Computed values

| crystal | symmetry | case | theory | remark | result |
|---|---|---|---|---|---|
| divanadium nitride (V2N) | P-31m, #162 | Ir substitutional on N, most favorable crystallographically distinct site, rich conditions limited only by the pure elements or spontaneous vacancies, no other intermetallics or compounds included | PBEsol on r2SCAN geometries | not checked against measurements | solution energy (V-rich, Ir from bulk Ir) 3.35 eV; solution energy (N-rich, Ir from bulk Ir) 6.72 eV |
| the gas-phase oxidative addition TaHCp2 + GeH4 → TaH2(GeH3)Cp2 | - | - | PW6B95-D3(BJ) on a saddle from the learned potential OrbMol-v2 | not checked against measurements; DFT didn't confirm this saddle; strong spin-orbit coupling is left out | transition-state electronic energy relative to the separated reactants (triplet path, step 2 of 2) 127.1 kJ/mol |
| a single Sb adatom on Si(100)-(2×1), with one H on each dimer atom | - | - | r2SCAN+rVV10 | this method missed its lab check on barriers; the search for paths was incomplete; a lower route may have been missed | hopping diffusion barrier in the easiest direction 1.964 eV; hopping diffusion barrier in the second easiest direction 1.993 eV |
| 4H-silicon carbide | - | vanadium substitutional on Si neighboring the Si vacancy, h and k Si sites, moment 0 μB for q = +1 and 1 μB for q = 0, metastable structure for q = +1 | HISS | the same atoms are lower as another defect; the spin is unsure; may be a broken-symmetry spin state; a lower electronic state was found; such barriers missed their lab check, and real ones can be far lower | classical capture barrier from the configuration-coordinate curves (hole capture at charge 0) 0.04 eV; Marcus capture barrier (hole capture at charge 0) 0.04 eV |
| amorphous oxide with a metal composition of In:Ga:Zn = 3:2:1 | - | O atom (bonded to 2 In, 1 Ga and 1 Zn; 3.40 Å from the defect) at interstitial H (charge -1; as H on metal; nearest metals Ga at 1.7 Å, Zn at 1.7 Å, Ga at 2.4 Å, In at 2.9 Å and In at 2.9 Å) | r2SCAN meta-GGA | such values missed their lab check; a learned potential made the glass; usually not the lowest form at this charge | quadrupole coupling C_Q of ¹⁷O -3.96 MHz; field-gradient asymmetry η 0.85 |
| C2H5(ads) → CH3CH(ads) + H(ads) on the Rh(100) surface | - | - | rev-vdW-DF2 | this method missed its lab check | activation barrier from the adsorbed reactant 0.26 eV |
| sliding vdW homobilayer of GaS (0° twist, initial stacking AbbA BccB, final stacking AbbA CaaC) | - | biaxial strain ε = +2%, site order: bottom to top, uppercase = anion | r2SCAN+rVV10 | not checked against measurements | energy of a shear domain wall (Frenkel-Kontorova model) 0.730 eV/nm; energy of a tensile domain wall (Frenkel-Kontorova model) 1.163 eV/nm; width of a tensile domain wall (Frenkel-Kontorova model) 6.71 nm |
| hexagonal lanthanum oxide | P-3m1, #164 | Hf–vacancy defect pair (Hf_La–V_La), charge -3, spin 1/2, about C1 symmetry, nucleus: La with 7 O at 2.32 to 2.76 Å, 3.86 Å from the atom with the most spin | HSE06 hybrid DFT | not fully relaxed; probably depends on the cell's size | net spin on the atom (in its Voronoi cell) 0.005 electrons; net d spin on the atom (in its PAW sphere) 0.003 electrons; net f spin on the atom (in its PAW sphere) 0.002 electrons |